Calculated properties

compound	space group	case	functional	remark	result	measured
(11-20) PdCuSn2 surface	P-3m1	film thickness 4.1 Å	r²SCAN+SOC	doubtful: it includes the strain energy of another functional's geometry	surface formation energy 0.92 J/m^2	-
MgLaPdSi2	I-4m2	(100) surface, 6.3 Å film	DFT-PBEsol	-	work function φ 3.92 eV	-
MgZn3SeTe3	Cm	-	hybrid DFT (HSE06)	-	volume 28.6 Å³ per atom	-
(001) bismuth oxyselenide surface	C2/c	film thickness 8.6 Å	DFT-PBEsol	-	ionization energy 5.92 eV	Bi2O2Se (I4/mmm): ionisation energy 5.1 eV (n-type, valence band level)
Y3PtGa3	P-1	Ge_Ga center (next to 1 Ga and 3 Pt), site fraction 1/12	DFT (r2SCAN)	-	substitutional energy -0.22 eV	-
Hf3Te2	I4/mmm	Pb_Hf center (13-fold site), site fraction 1/15	HSE06+D3(BJ)	-	DOS near EF (about ±0.4 eV) 0.412 states/eV per atom	-
KAuS3	C2/c	-	PET-OMat-S (machine-learned potential)	without LO-TO splitting	highest-frequency Γ mode without LO–TO splitting 421 cm^-1	-
(010) MgCd2Se3 surface	Imm2	film thickness 19.2 Å	hybrid DFT (HSE06)	-	surface formation energy 0.33 J/m^2	-